Simulation summary

Q: What does DFT-LDA give for the (010) surface of Cs2CaCd2S4 (C2/m) (8.4 Å film) (remark: doubtful: it includes the strain energy of another functional's geometry)?
A: The γ<sub>surf</sub> is 0.58 J/m2.

Q: What does HSE give for In<sub>3</sub>Pd<sub>2</sub>Mg<sub>2</sub> (1 0 0) (No. 12) (t<sub>film</sub> = 9.1 Å) (remark: doubtful: it includes the strain energy of another functional's geometry)?
A: The γ<sub>surf</sub> is 0.90 J/m2.

Q: What does optB86b-vdW give for Ag<sub>3</sub>Te (10-10) (No. 194) (t<sub>film</sub> = 10.7 Å) (remark: doubtful: it includes the strain energy of another functional's geometry)?
A: The γ<sub>surf</sub> is 0.48 J/m2.

Task: estimate the SevenNet-l3i5 (machine-learned potential) result for Rh<sub>4</sub>Cr<sub>3</sub>Mo (1 0 0) (No. 139) (t<sub>film</sub> = 7.5 Å) (remark: not the ground state).
Answer: γ<sub>surf</sub> 2.07 J/m2

Task: estimate the r²SCAN result for the (11-20) surface of BaSrPt2Ga2 (P-3m1) (6.5 Å film).
Answer: γ<sub>surf</sub> 0.87 J/m2

Q: What does PET-OMat-S (machine-learned potential) give for AlGa<sub>2</sub>P<sub>3</sub> (1 0 0) (No. 5) (t<sub>film</sub> = 5.8 Å)?
A: The γ<sub>surf</sub> is 0.87 J/m2.

Task: estimate the GGA-PBEsol result for In<sub>2</sub>ScN<sub>3</sub> (0 1 0) (No. 71) (t<sub>film</sub> = 4.6 Å).
Answer: γ<sub>surf</sub> 0.93 J/m2

Q: What does HSE12s give for GaZn<sub>3</sub>Ba (1 0 0) (No. 107) (t<sub>film</sub> = 4.5 Å) (remark: doubtful: it includes the strain energy of another functional's geometry)?
A: The γ<sub>surf</sub> is 0.75 J/m2.

Q: What does r²SCAN give for ordered LaP<sub>0.2</sub>Sb<sub>0.8</sub> (0 0 1) (No. 139) (t<sub>film</sub> = 15.9 Å)?
A: The γ<sub>surf</sub> is 0.54 J/m2.

Task: estimate the TM result for Sn<sub>4</sub>Cu<sub>2</sub>Ni (0 0 1) (No. 12) (t<sub>film</sub> = 10.3 Å) (remark: doubtful: it includes the strain energy of another functional's geometry).
Answer: γ<sub>surf</sub> 0.97 J/m2

Q: What does GGA-PBEsol give for InTi<sub>3</sub> (1 0 0) (No. 139) (t<sub>film</sub> = 8.0 Å)?
A: The γ<sub>surf</sub> is 1.83 J/m2.

Task: estimate the PBEsol+SOC result for InPu (1 1 0) (No. 123) (t<sub>film</sub> = 11.0 Å) (remark: doubtful: the cells may be in different spin or electronic states, so their differences needn't come from the stated change).
Answer: γ<sub>surf</sub> 1.09 J/m2